4H-silicon carbide (space group No. 186), C_i-Sc_Si complex, 4H polytype, charge -2, spin 1/2, on the quasi-cubic site of Si, about Cs symmetry, nucleus: Si with 4 C at 1.73 to 1.88 Å, 1.73 Å from the atom with the most spin, mean of 2 alike by PBEsol on HSE06 geometries (remark: the isotropic part lacks core polarization) → A_iso(²⁹Si) 9.10 MHz, silicon-29 dipolar hyperfine coupling constant (A∥ − A_iso)/2 -1.05 MHz
diamond cubic silicon, Ni_i-Se_Si complex, charge +1, spin 1/2, about Cs symmetry, nucleus: Si with 4 Si at 2.35 to 2.36 Å, 5.8 Å from the atom with the most spin, mean of 2 alike by DD-PBE0 on HSE06 geometries (remark: probably depends on the cell's size; the isotropic part lacks core polarization) → A_iso(²⁹Si) -16.3 MHz, silicon-29 dipolar hyperfine coupling constant (A∥ − A_iso)/2 -0.50 MHz